Bi4Sb2Te9 (C2/m) | HSE06@PBE | calculated energy band gap: 0.39 eV
rock-salt InP (Fm-3m), (001) surface, 13.8 Å film | PBEsol | calculated energy band gap: 0.00 eV; vs observed: InP (phase not stated): band gap 1.35 eV (p-type layer)
rhombohedral lead tin sulfide (PbSnS3) (R3m), +0.8% biaxial strain in the (0001) plane, indexed on the ordered cell | rev-vdW-DF2 | near-Fermi-level density of states (DOS, window half-width ≈ 0.4 eV): 0.234 states/eV per atom
B2 LuAu (Pm-3m), (110) surface, 9.8 Å film | r2SCAN | surface formation energy: 1.16 J/m²
trigonal GaAlNP (P3m1), (11-20) face, 7.0 Å slab | PBEsol | calculated smallest direct gap: 1.275 eV
trigonal TaMoS2Se2 (P3m1), chlorine incorporated on the sulfur sublattice (next to 3 Mo), biaxial ε∥ = -1.5% on (0001), 25% Cl | PBE+D3(BJ) (remark: doubtful: the average over energy may be far from the value at the Fermi level itself, and can even change the other way) | near-Fermi-level density of states (DOS, window half-width ≈ 0.4 eV): 0.538 states/eV per atom
cubic intermetallic CaHfIrZn (F-43m), (110) face, 9.4 Å slab | PBE | near-Fermi-level density of states (DOS, window half-width ≈ 0.2 eV): 0.901 states/eV per atom
rhombohedral La2Hf3CN4 (R-3m) | PET-MAD-S 1.6 (machine-learned potential) | G_Hill: 133.7 GPa | Hill Young's modulus EH: 324.0 GPa | C11: 356.1 GPa | C12: 80.27 GPa | C13: 112.8 GPa | C33: 364.3 GPa
trigonal LaLuO3 (lanthanum lutetium oxide) (P3m1), (11-20) face, 3.8 Å slab | PBE | VBM depth below vacuum: 4.57 eV
orthorhombic ordered W0.5Mo0.5Si2 (Cmme) | PET-MAD-S 1.6 (machine-learned potential) (remark: without LO-TO splitting) | highest Γ-point phonon frequency: 442 cm^-1
monoclinic Ga5AlP3N3 (Cm) | SevenNet-l3i5 (machine-learned potential) | V/N: 15.5 Å³ per atom
trigonal TiSnS2Te2 (P3m1), chlorine incorporated on the sulfur sublattice (next to 3 Sn), substitution level 1/8 | r²SCAN+D3(BJ) | energy of substitution: -0.04 eV